DFT results

When triclinic Re3FeLa5O16 (space group P-1) is calculated with HSE06 hybrid DFT, the computed electronic band gap is 1.45 eV.